Relaxed structures from a DFT study of ZrO2 (P21/c); baddeleyite structure, axes a < b < c, β = 99°, in tension along [100]

They can include metastable forms, forms that only their symmetry keeps from distorting, and reference structures, such as a clean host or a free molecule. Many lattices were held, and may come from another functional.

The crystal (ZrO2), relaxed in r2SCAN with its tensile strain held at 1% and its other strains free:
{"group": "P2_1/c", "cell": {"a": 5.206, "b": 5.204, "c": 5.332, "beta": 99.82}, "sites": [["O", "4e", 0.0662, 0.1719, 0.8481], ["O", "4e", 0.4515, 0.7437, 0.9777], ["Zr", "4e", 0.2755, 0.042, 0.2092]]}

The crystal (ZrO2), relaxed in r2SCAN with its tensile strain held at 2.5% and its other strains free:
{"group": "P2_1/c", "cell": {"a": 5.283, "b": 5.174, "c": 5.331, "beta": 100.44}, "sites": [["O", "4e", 0.0634, 0.1771, 0.8516], ["O", "4e", 0.454, 0.745, 0.9773], ["Zr", "4e", 0.2746, 0.0419, 0.2084]]}

The crystal (ZrO2), relaxed in r2SCAN with its tensile strain held at 5% and its other strains free:
{"group": "P2_1/c", "cell": {"a": 5.412, "b": 5.136, "c": 5.32, "beta": 101.56}, "sites": [["O", "4e", 0.0428, 0.2464, 0.522], ["O", "4e", 0.4382, 0.6803, 0.6472], ["Zr", "4e", 0.2263, 0.5421, 0.293]]}

The crystal (ZrO2), relaxed in r2SCAN with its tensile strain held at 7.5% and its other strains free:
{"group": "P2_1/c", "cell": {"a": 5.541, "b": 5.105, "c": 5.309, "beta": 102.8}, "sites": [["O", "4e", 0.0619, 0.1809, 0.8519], ["O", "4e", 0.4599, 0.7476, 0.9791], ["Zr", "4e", 0.2732, 0.0424, 0.2056]]}

The crystal (ZrO2), relaxed in r2SCAN with its tensile strain held at 10% and its other strains free:
{"group": "P2_1/c", "cell": {"a": 5.67, "b": 5.08, "c": 5.301, "beta": 104.14}, "sites": [["O", "4e", 0.0627, 0.1803, 0.8501], ["O", "4e", 0.4621, 0.7486, 0.9804], ["Zr", "4e", 0.2729, 0.0429, 0.2045]]}

The crystal (ZrO2), relaxed in r2SCAN with its tensile strain held at 12.5% and its other strains free:
{"group": "P2_1/c", "cell": {"a": 5.799, "b": 5.061, "c": 5.298, "beta": 105.6}, "sites": [["O", "4e", 0.064, 0.1794, 0.8484], ["O", "4e", 0.4637, 0.7495, 0.9816], ["Zr", "4e", 0.2729, 0.0437, 0.204]]}

The crystal (ZrO2), relaxed in r2SCAN with its tensile strain held at 15% and its other strains free:
{"group": "P2_1/c", "cell": {"a": 5.928, "b": 5.042, "c": 5.303, "beta": 107.04}, "sites": [["O", "4e", 0.0649, 0.1805, 0.8484], ["O", "4e", 0.4653, 0.7495, 0.482], ["Zr", "4e", 0.2727, 0.0443, 0.2046]]}

The crystal (ZrO2), relaxed in r2SCAN with its tensile strain held at 17.5% and its other strains free:
{"group": "P2_1/c", "cell": {"a": 6.056, "b": 5.027, "c": 5.318, "beta": 108.5}, "sites": [["O", "4e", 0.0668, 0.1818, 0.8486], ["O", "4e", 0.4659, 0.7488, 0.4819], ["Zr", "4e", 0.2728, 0.0456, 0.2065]]}

The crystal (ZrO2), relaxed in r2SCAN with its tensile strain held at 18.75% and its other strains free:
{"group": "P2_1/c", "cell": {"a": 6.121, "b": 5.02, "c": 5.325, "beta": 109.24}, "sites": [["O", "4e", 0.0339, 0.2486, 0.5181], ["O", "4e", 0.4316, 0.6814, 0.1521], ["Zr", "4e", 0.2271, 0.5464, 0.7925]]}

The crystal (ZrO2), relaxed in r2SCAN with its tensile strain held at 19.38% and its other strains free:
{"group": "P2_1/c", "cell": {"a": 6.153, "b": 5.018, "c": 5.333, "beta": 109.61}, "sites": [["O", "4e", 0.0341, 0.2486, 0.0186], ["O", "4e", 0.4306, 0.6819, 0.652], ["Zr", "4e", 0.227, 0.5473, 0.2915]]}

The crystal (ZrO2), relaxed in r2SCAN with its tensile strain held at 19.06% and its other strains free:
{"group": "P2_1/c", "cell": {"a": 6.137, "b": 5.02, "c": 5.33, "beta": 109.42}, "sites": [["O", "4e", 0.0341, 0.2487, 0.0185], ["O", "4e", 0.4309, 0.6817, 0.652], ["Zr", "4e", 0.227, 0.547, 0.2918]]}

The crystal (ZrO2), relaxed in r2SCAN with its tensile strain held at 18.12% and its other strains free:
{"group": "P2_1/c", "cell": {"a": 6.088, "b": 5.024, "c": 5.322, "beta": 108.87}, "sites": [["O", "4e", 0.0679, 0.1814, 0.8481], ["O", "4e", 0.4658, 0.7488, 0.4818], ["Zr", "4e", 0.2728, 0.0461, 0.2072]]}

The crystal (ZrO2), relaxed in r2SCAN with its tensile strain held at 18.44% and its other strains free:
{"group": "P2_1/c", "cell": {"a": 6.105, "b": 5.021, "c": 5.327, "beta": 109.08}, "sites": [["O", "4e", 0.0341, 0.2489, 0.0184], ["O", "4e", 0.4315, 0.6815, 0.652], ["Zr", "4e", 0.227, 0.5467, 0.2924]]}

The crystal (ZrO2), relaxed in r2SCAN with its tensile strain held at 17.81% and its other strains free:
{"group": "P2_1/c", "cell": {"a": 6.072, "b": 5.026, "c": 5.32, "beta": 108.69}, "sites": [["O", "4e", 0.0342, 0.2489, 0.0181], ["O", "4e", 0.4323, 0.6811, 0.652], ["Zr", "4e", 0.2272, 0.546, 0.2931]]}

The crystal (ZrO2), relaxed in r2SCAN with its tensile strain held at 16.25% and its other strains free:
{"group": "P2_1/c", "cell": {"a": 5.992, "b": 5.036, "c": 5.307, "beta": 107.81}, "sites": [["O", "4e", 0.0347, 0.2495, 0.0175], ["O", "4e", 0.4334, 0.6791, 0.6532], ["Zr", "4e", 0.2271, 0.5451, 0.2948]]}

The crystal (ZrO2), relaxed in r2SCAN with its tensile strain held at 16.88% and its other strains free:
{"group": "P2_1/c", "cell": {"a": 6.024, "b": 5.034, "c": 5.308, "beta": 108.14}, "sites": [["O", "4e", 0.0344, 0.2492, 0.0174], ["O", "4e", 0.4327, 0.6792, 0.6533], ["Zr", "4e", 0.2272, 0.5453, 0.2941]]}

The crystal (ZrO2), relaxed in r2SCAN with its tensile strain held at 17.19% and its other strains free:
{"group": "P2_1/c", "cell": {"a": 6.04, "b": 5.03, "c": 5.313, "beta": 108.33}, "sites": [["O", "4e", 0.0344, 0.2492, 0.0175], ["O", "4e", 0.4326, 0.68, 0.6528], ["Zr", "4e", 0.2271, 0.5456, 0.2937]]}

The crystal (ZrO2), relaxed in r2SCAN with its tensile strain held at 16.57% and its other strains free:
{"group": "P2_1/c", "cell": {"a": 6.008, "b": 5.035, "c": 5.307, "beta": 107.96}, "sites": [["O", "4e", 0.067, 0.1793, 0.8469], ["O", "4e", 0.4655, 0.7493, 0.4826], ["Zr", "4e", 0.2728, 0.0452, 0.2056]]}

The crystal (ZrO2), relaxed in r2SCAN with its tensile strain held at 15.62% and its other strains free:
{"group": "P2_1/c", "cell": {"a": 5.96, "b": 5.039, "c": 5.305, "beta": 107.42}, "sites": [["O", "4e", 0.066, 0.1794, 0.8473], ["O", "4e", 0.4652, 0.7496, 0.4823], ["Zr", "4e", 0.2729, 0.0448, 0.2049]]}

The crystal (ZrO2), relaxed in r2SCAN with its tensile strain held at 15.93% and its other strains free:
{"group": "P2_1/c", "cell": {"a": 5.975, "b": 5.038, "c": 5.305, "beta": 107.58}, "sites": [["O", "4e", 0.0663, 0.1795, 0.8473], ["O", "4e", 0.4654, 0.7495, 0.4824], ["Zr", "4e", 0.2727, 0.0449, 0.2053]]}

The crystal (ZrO2), relaxed in r2SCAN with its tensile strain held at 15.31% and its other strains free:
{"group": "P2_1/c", "cell": {"a": 5.944, "b": 5.041, "c": 5.304, "beta": 107.23}, "sites": [["O", "4e", 0.0657, 0.1795, 0.8475], ["O", "4e", 0.4651, 0.7497, 0.4822], ["Zr", "4e", 0.2728, 0.0447, 0.2048]]}

The crystal (ZrO2), relaxed in r2SCAN with its tensile strain held at 13.75% and its other strains free:
{"group": "P2_1/c", "cell": {"a": 5.863, "b": 5.05, "c": 5.301, "beta": 106.3}, "sites": [["O", "4e", 0.0642, 0.1805, 0.8488], ["O", "4e", 0.4646, 0.75, 0.4817], ["Zr", "4e", 0.2727, 0.0439, 0.2043]]}

The crystal (ZrO2), relaxed in r2SCAN with its tensile strain held at 14.37% and its other strains free:
{"group": "P2_1/c", "cell": {"a": 5.895, "b": 5.045, "c": 5.303, "beta": 106.67}, "sites": [["O", "4e", 0.0351, 0.2499, 0.0181], ["O", "4e", 0.4353, 0.6803, 0.6516], ["Zr", "4e", 0.2273, 0.5443, 0.2955]]}

The crystal (ZrO2), relaxed in r2SCAN with its tensile strain held at 14.68% and its other strains free:
{"group": "P2_1/c", "cell": {"a": 5.911, "b": 5.045, "c": 5.303, "beta": 106.86}, "sites": [["O", "4e", 0.065, 0.1803, 0.8482], ["O", "4e", 0.465, 0.7498, 0.482], ["Zr", "4e", 0.2728, 0.0444, 0.2049]]}

The crystal (ZrO2), relaxed in r2SCAN with its tensile strain held at 14.06% and its other strains free:
{"group": "P2_1/c", "cell": {"a": 5.879, "b": 5.047, "c": 5.302, "beta": 106.49}, "sites": [["O", "4e", 0.0645, 0.1804, 0.8486], ["O", "4e", 0.4647, 0.75, 0.4818], ["Zr", "4e", 0.2727, 0.0441, 0.2045]]}

The crystal (ZrO2), relaxed in r2SCAN with its tensile strain held at 13.13% and its other strains free:
{"group": "P2_1/c", "cell": {"a": 5.831, "b": 5.055, "c": 5.3, "beta": 105.93}, "sites": [["O", "4e", 0.0358, 0.2498, 0.5185], ["O", "4e", 0.4361, 0.6805, 0.651], ["Zr", "4e", 0.2273, 0.5437, 0.2957]]}

The crystal (ZrO2), relaxed in r2SCAN with its tensile strain held at 13.44% and its other strains free:
{"group": "P2_1/c", "cell": {"a": 5.847, "b": 5.051, "c": 5.301, "beta": 106.12}, "sites": [["O", "4e", 0.0642, 0.1804, 0.8488], ["O", "4e", 0.4644, 0.7498, 0.9816], ["Zr", "4e", 0.2727, 0.044, 0.2044]]}

The crystal (ZrO2), relaxed in r2SCAN with its tensile strain held at 12.81% and its other strains free:
{"group": "P2_1/c", "cell": {"a": 5.815, "b": 5.057, "c": 5.3, "beta": 105.75}, "sites": [["O", "4e", 0.0637, 0.1805, 0.8492], ["O", "4e", 0.464, 0.7497, 0.9814], ["Zr", "4e", 0.2728, 0.0437, 0.2043]]}

The crystal (ZrO2), relaxed in r2SCAN with its tensile strain held at 8.75% and its other strains free:
{"group": "P2_1/c", "cell": {"a": 5.605, "b": 5.092, "c": 5.305, "beta": 103.47}, "sites": [["O", "4e", 0.0621, 0.1809, 0.8513], ["O", "4e", 0.461, 0.748, 0.9797], ["Zr", "4e", 0.273, 0.0427, 0.2051]]}

The crystal (ZrO2), relaxed in r2SCAN with its tensile strain held at 11.25% and its other strains free:
{"group": "P2_1/c", "cell": {"a": 5.734, "b": 5.07, "c": 5.298, "beta": 104.84}, "sites": [["O", "4e", 0.037, 0.249, 0.519], ["O", "4e", 0.4366, 0.6802, 0.6505], ["Zr", "4e", 0.2275, 0.5432, 0.2958]]}

The crystal (ZrO2), relaxed in r2SCAN with its tensile strain held at 11.87% and its other strains free:
{"group": "P2_1/c", "cell": {"a": 5.766, "b": 5.064, "c": 5.299, "beta": 105.2}, "sites": [["O", "4e", 0.0636, 0.18, 0.8491], ["O", "4e", 0.4634, 0.7491, 0.9813], ["Zr", "4e", 0.2727, 0.0434, 0.2042]]}

The crystal (ZrO2), relaxed in r2SCAN with its tensile strain held at 12.18% and its other strains free:
{"group": "P2_1/c", "cell": {"a": 5.782, "b": 5.064, "c": 5.303, "beta": 105.34}, "sites": [["O", "4e", 0.0634, 0.1804, 0.8494], ["O", "4e", 0.4651, 0.7493, 0.9764], ["Zr", "4e", 0.2725, 0.0449, 0.2057]]}

The crystal (ZrO2), relaxed in PBEsol with its tensile strain held at 1% and its other strains free:
{"group": "P2_1/c", "cell": {"a": 5.181, "b": 5.191, "c": 5.298, "beta": 100.04}, "sites": [["O", "4e", 0.0673, 0.1681, 0.8445], ["O", "4e", 0.4506, 0.7433, 0.9795], ["Zr", "4e", 0.2765, 0.0431, 0.2088]]}

The crystal (ZrO2), relaxed in PBEsol with its tensile strain held at 2.5% and its other strains free:
{"group": "P2_1/c", "cell": {"a": 5.258, "b": 5.162, "c": 5.298, "beta": 100.68}, "sites": [["O", "4e", 0.0469, 0.2446, 0.5207], ["O", "4e", 0.4357, 0.6733, 0.6523], ["Zr", "4e", 0.2244, 0.5431, 0.292]]}

The crystal (ZrO2), relaxed in PBEsol with its tensile strain held at 5% and its other strains free:
{"group": "P2_1/c", "cell": {"a": 5.386, "b": 5.122, "c": 5.289, "beta": 101.78}, "sites": [["O", "4e", 0.0621, 0.1772, 0.8493], ["O", "4e", 0.4568, 0.7463, 0.9795], ["Zr", "4e", 0.2745, 0.0431, 0.2066]]}

The crystal (ZrO2), relaxed in PBEsol with its tensile strain held at 7.5% and its other strains free:
{"group": "P2_1/c", "cell": {"a": 5.515, "b": 5.089, "c": 5.279, "beta": 103.0}, "sites": [["O", "4e", 0.0402, 0.2476, 0.5199], ["O", "4e", 0.4384, 0.6786, 0.6511], ["Zr", "4e", 0.2262, 0.5434, 0.2946]]}

The crystal (ZrO2), relaxed in PBEsol with its tensile strain held at 10% and its other strains free:
{"group": "P2_1/c", "cell": {"a": 5.643, "b": 5.063, "c": 5.271, "beta": 104.32}, "sites": [["O", "4e", 0.062, 0.1785, 0.8472], ["O", "4e", 0.4623, 0.7488, 0.981], ["Zr", "4e", 0.2733, 0.0437, 0.2045]]}

The crystal (ZrO2), relaxed in PBEsol with its tensile strain held at 15% and its other strains free:
{"group": "P2_1/c", "cell": {"a": 5.899, "b": 5.021, "c": 5.272, "beta": 107.19}, "sites": [["O", "4e", 0.0339, 0.2489, 0.0182], ["O", "4e", 0.4364, 0.6789, 0.6549], ["Zr", "4e", 0.2272, 0.5449, 0.2955]]}

The crystal (ZrO2), relaxed in PBEsol with its tensile strain held at 15.62% and its other strains free:
{"group": "P2_1/c", "cell": {"a": 5.931, "b": 5.018, "c": 5.272, "beta": 107.52}, "sites": [["O", "4e", 0.0646, 0.1778, 0.844], ["O", "4e", 0.4664, 0.749, 0.4816], ["Zr", "4e", 0.2728, 0.0453, 0.2049]]}

The crystal (ZrO2), relaxed in PBEsol with its tensile strain held at 15.31% and its other strains free:
{"group": "P2_1/c", "cell": {"a": 5.915, "b": 5.02, "c": 5.271, "beta": 107.34}, "sites": [["O", "4e", 0.0644, 0.1779, 0.8442], ["O", "4e", 0.4662, 0.7491, 0.4816], ["Zr", "4e", 0.2728, 0.0451, 0.2047]]}

The crystal (ZrO2), relaxed in PBEsol with its tensile strain held at 13.75% and its other strains free:
{"group": "P2_1/c", "cell": {"a": 5.835, "b": 5.03, "c": 5.27, "beta": 106.44}, "sites": [["O", "4e", 0.0631, 0.1788, 0.8456], ["O", "4e", 0.4653, 0.7495, 0.4817], ["Zr", "4e", 0.2729, 0.0446, 0.2043]]}

The crystal (ZrO2), relaxed in PBEsol with its tensile strain held at 14.37% and its other strains free:
{"group": "P2_1/c", "cell": {"a": 5.867, "b": 5.026, "c": 5.271, "beta": 106.8}, "sites": [["O", "4e", 0.0635, 0.1787, 0.8452], ["O", "4e", 0.4659, 0.7493, 0.4816], ["Zr", "4e", 0.2726, 0.0448, 0.2045]]}

The crystal (ZrO2), relaxed in PBEsol with its tensile strain held at 14.68% and its other strains free:
{"group": "P2_1/c", "cell": {"a": 5.883, "b": 5.025, "c": 5.272, "beta": 106.98}, "sites": [["O", "4e", 0.0338, 0.2493, 0.0191], ["O", "4e", 0.4363, 0.6785, 0.655], ["Zr", "4e", 0.2273, 0.5451, 0.2951]]}

The crystal (ZrO2), relaxed in PBEsol with its tensile strain held at 14.06% and its other strains free:
{"group": "P2_1/c", "cell": {"a": 5.851, "b": 5.028, "c": 5.27, "beta": 106.62}, "sites": [["O", "4e", 0.0344, 0.2495, 0.0184], ["O", "4e", 0.4367, 0.6787, 0.6546], ["Zr", "4e", 0.2273, 0.5447, 0.2956]]}

The crystal (ZrO2), relaxed in PBEsol with its tensile strain held at 13.13% and its other strains free:
{"group": "P2_1/c", "cell": {"a": 5.803, "b": 5.035, "c": 5.269, "beta": 106.08}, "sites": [["O", "4e", 0.0351, 0.2498, 0.0184], ["O", "4e", 0.4372, 0.6788, 0.6541], ["Zr", "4e", 0.2271, 0.5444, 0.2957]]}

The crystal (ZrO2), relaxed in PBEsol with its tensile strain held at 13.44% and its other strains free:
{"group": "P2_1/c", "cell": {"a": 5.819, "b": 5.032, "c": 5.269, "beta": 106.26}, "sites": [["O", "4e", 0.0631, 0.1787, 0.8457], ["O", "4e", 0.4652, 0.7497, 0.4815], ["Zr", "4e", 0.2727, 0.0445, 0.2044]]}

The crystal (ZrO2), relaxed in PBEsol with its tensile strain held at 12.81% and its other strains free:
{"group": "P2_1/c", "cell": {"a": 5.787, "b": 5.037, "c": 5.269, "beta": 105.9}, "sites": [["O", "4e", 0.0354, 0.2499, 0.0185], ["O", "4e", 0.4373, 0.6788, 0.6539], ["Zr", "4e", 0.2271, 0.5443, 0.2958]]}

The crystal (ZrO2), relaxed in PBEsol with its tensile strain held at 12.5% and its other strains free:
{"group": "P2_1/c", "cell": {"a": 5.771, "b": 5.042, "c": 5.273, "beta": 105.67}, "sites": [["O", "4e", 0.0339, 0.2497, 0.5236], ["O", "4e", 0.4374, 0.6786, 0.6537], ["Zr", "4e", 0.2273, 0.5457, 0.2942]]}

The crystal (ZrO2), relaxed in RPBE with its tensile strain held at 1% and its other strains free:
{"group": "P2_1/c", "cell": {"a": 5.281, "b": 5.255, "c": 5.424, "beta": 100.15}, "sites": [["O", "4e", 0.0619, 0.1792, 0.8547], ["O", "4e", 0.4545, 0.744, 0.9716], ["Zr", "4e", 0.2743, 0.0452, 0.2103]]}

The crystal (ZrO2), relaxed in RPBE with its tensile strain held at 2.5% and its other strains free:
{"group": "P2_1/c", "cell": {"a": 5.359, "b": 5.232, "c": 5.416, "beta": 100.8}, "sites": [["O", "4e", 0.0608, 0.1815, 0.8559], ["O", "4e", 0.4568, 0.7449, 0.9715], ["Zr", "4e", 0.2736, 0.0455, 0.2097]]}

The crystal (ZrO2), relaxed in RPBE with its tensile strain held at 5% and its other strains free:
{"group": "P2_1/c", "cell": {"a": 5.49, "b": 5.202, "c": 5.406, "beta": 102.0}, "sites": [["O", "4e", 0.0605, 0.183, 0.8564], ["O", "4e", 0.4604, 0.7459, 0.9696], ["Zr", "4e", 0.2728, 0.0468, 0.2095]]}

The crystal (ZrO2), relaxed in RPBE with its tensile strain held at 3.75% and its other strains free:
{"group": "P2_1/c", "cell": {"a": 5.425, "b": 5.216, "c": 5.411, "beta": 101.38}, "sites": [["O", "4e", 0.0413, 0.2455, 0.5294], ["O", "4e", 0.4395, 0.6826, 0.6437], ["Zr", "4e", 0.2269, 0.5461, 0.2905]]}

The crystal (ZrO2), relaxed in RPBE with its tensile strain held at 4.37% and its other strains free:
{"group": "P2_1/c", "cell": {"a": 5.457, "b": 5.209, "c": 5.408, "beta": 101.69}, "sites": [["O", "4e", 0.0403, 0.2457, 0.53], ["O", "4e", 0.4395, 0.6827, 0.6437], ["Zr", "4e", 0.227, 0.5465, 0.2904]]}

The crystal (ZrO2), relaxed in RPBE with its tensile strain held at 6.25% and its other strains free:
{"group": "P2_1/c", "cell": {"a": 5.556, "b": 5.197, "c": 5.431, "beta": 102.88}, "sites": [["O", "4e", 0.0585, 0.1854, 0.8589], ["O", "4e", 0.4659, 0.7454, 0.9601], ["Zr", "4e", 0.2713, 0.0508, 0.2132]]}

The crystal (ZrO2), relaxed in RPBE with its tensile strain held at 5.63% and its other strains free:
{"group": "P2_1/c", "cell": {"a": 5.523, "b": 5.198, "c": 5.412, "beta": 102.37}, "sites": [["O", "4e", 0.0599, 0.1839, 0.857], ["O", "4e", 0.4625, 0.7459, 0.9665], ["Zr", "4e", 0.2723, 0.0482, 0.2106]]}
